Calculated properties

amorphous InGaZnO_x (In/Ga/Zn molar ratio 1/1/2), O atom (bonded to 4 Zn at 1.91 to 2.01 Å), defect-free quenched configuration #1 | LAK on r2SCAN geometries (remark: such values missed their lab check; a learned potential made the glass; the sign means little, as η is near 1) | nuclear quadrupole coupling constant C_Q of ¹⁷O -0.67 MHz
amorphous InGaZnO4, O atom (bonded to 1 In and 3 Zn; 3.37 Å from the defect) at an O vacancy (charge 0; the missing O was bonded to 1 In, 1 Ga and 2 Zn; nearest metals Ga at 1.5 Å, Zn at 1.7 Å, In at 2.3 Å, Zn at 2.6 Å and Zn at 3.3 Å) | HSE06 on r2SCAN geometries (remark: such values missed their lab check; a learned potential made the glass; the sign means little, as η is near 1) | nuclear quadrupole coupling constant C_Q of ¹⁷O -2.01 MHz
indium gallium oxide (amorphous, 1 In per 1 Ga), O atom (bonded to 3 In; 3.65 Å from the defect) at interstitial H (charge +1; as a hydroxyl; nearest metals Ga at 2.4 Å, Ga at 2.5 Å, In at 2.5 Å, In at 2.6 Å and Ga at 3.1 Å) | HSE06 on r2SCAN geometries (remark: such values missed their lab check; a learned potential made the glass) | nuclear quadrupole coupling constant C_Q of ¹⁷O 5.03 MHz
amorphous InGaZnO_x (In/Ga/Zn molar ratio 1/1/4), O atom (bonded to 2 In and 2 Zn; 2.72 Å from the defect) at an O vacancy holding two H (charge +2; as one H on metal and a hydroxyl; the missing O was bonded to 1 In and 3 Zn; nearest metals Zn at 1.9 Å, Zn at 2.0 Å, Zn at 2.4 Å, In at 2.6 Å and Ga at 3.1 Å) | HSE06 on r2SCAN geometries (remark: such values missed their lab check; a learned potential made the glass) | nuclear quadrupole coupling constant C_Q of ¹⁷O 2.22 MHz
amorphous InGaZnO_x (In/Ga/Zn molar ratio 5/1/3), O atom (bonded to 3 In; 3.06 Å from the defect) at an O vacancy (charge 0; the missing O was bonded to 3 In; nearest metals In at 2.0 Å, Zn at 2.2 Å, In at 2.4 Å, In at 2.5 Å and In at 2.9 Å) | DFT-r2SCAN (remark: such values missed their lab check; a learned potential made the glass; the structure isn't a minimum in HSE06; it may ionize in a larger cell) | nuclear quadrupole coupling constant C_Q of ¹⁷O 3.76 MHz | quadrupolar asymmetry 0.65
amorphous InGaZnO_x (In/Ga/Zn molar ratio 1/3/2), O atom (bonded to 1 In and 2 Ga; 3.57 Å from the defect) at interstitial H (charge +1; as a hydroxyl; nearest metals Zn at 2.4 Å, In at 2.5 Å, In at 2.8 Å, Ga at 2.9 Å and Zn at 2.9 Å) | LAK on r2SCAN geometries (remark: such values missed their lab check; a learned potential made the glass; the sign means little, as η is near 1) | nuclear quadrupole coupling constant C_Q of ¹⁷O -3.78 MHz
amorphous In2O3, O atom (bonded to 4 In; 3.02 Å from the defect) at an O vacancy holding one H (charge +1; as H on metal; the missing O was bonded to 3 In; nearest metals In at 2.1 Å, In at 2.3 Å, In at 3.1 Å, In at 3.7 Å and In at 3.9 Å) | DFT-r2SCAN (remark: such values missed their lab check; a learned potential made the glass; includes a lasting rearrangement of the glass) | nuclear quadrupole coupling constant C_Q of ¹⁷O 1.78 MHz | quadrupolar asymmetry 0.81
amorphous InGaZnO_x (In/Ga/Zn molar ratio 3/1/1), O atom (bonded to 2 In and 1 Ga; 2.42 Å from the defect) at interstitial H (charge -1; as H on metal; nearest metals In at 1.8 Å, Zn at 1.9 Å, Ga at 2.7 Å, In at 2.9 Å and In at 3.3 Å) | LAK on r2SCAN geometries (remark: such values missed their lab check; a learned potential made the glass; usually not the lowest form at this charge) | nuclear quadrupole coupling constant C_Q of ¹⁷O 5.05 MHz
amorphous In-Ga-Zn oxide (In:Ga:Zn = 1:3:6), O atom (bonded to 1 In, 1 Ga and 1 Zn; 3.07 Å from the defect) at an O vacancy holding one H (charge -1; as H on metal; the missing O was bonded to 1 In, 1 Ga and 2 Zn; nearest metals Ga at 1.9 Å, Zn at 2.0 Å, Zn at 2.3 Å, In at 2.9 Å and Zn at 3.5 Å) | HSE06 on r2SCAN geometries (remark: such values missed their lab check; a learned potential made the glass; it may ionize in a larger cell; metals trap two of the electrons, and in HSE06 such forms are almost never as stable as charge +1) | nuclear quadrupole coupling constant C_Q of ¹⁷O 4.79 MHz
amorphous InGaZnO_x (In/Ga/Zn molar ratio 2/1/2), O atom (bonded to 1 In and 2 Zn at 1.87 to 2.09 Å), defect-free quenched configuration #4 | r2SCAN with semicore states (remark: such values missed their lab check; a learned potential made the glass) | nuclear quadrupole coupling constant C_Q of ¹⁷O 4.67 MHz
amorphous InGaZnO_x (In/Ga/Zn molar ratio 1/4/1), O atom (bonded to 1 In and 2 Ga at 1.86 to 2.11 Å) (the lower in coupling of 2 such), defect-free quenched configuration #1 | LAK on r2SCAN geometries (remark: such values missed their lab check; a learned potential made the glass) | nuclear quadrupole coupling constant C_Q of ¹⁷O 3.57 MHz
amorphous InGaZnO_x (In/Ga/Zn molar ratio 3/1/2), O atom (bonded to 2 In and 1 Ga at 1.90 to 2.20 Å), defect-free quenched configuration #2 | HSE06 on r2SCAN geometries (remark: such values missed their lab check; a learned potential made the glass) | nuclear quadrupole coupling constant C_Q of ¹⁷O 5.39 MHz